DFT results

## antifluorite Li2O(111), film thickness 15.9 Å
rigid-ion Morse (force field) results
surface energy γ: 0.65 J/m2

## MoVS4 in P-6m2, #187, arsenic dopant on a sulfur site (As(S)) (next to 3 Mo), substituted fraction x = 1/16
MACE-MPA-0 (machine-learned potential) results
remark: doubtful: it includes the strain energy of another functional's geometry
ΔE_sub: 1.44 eV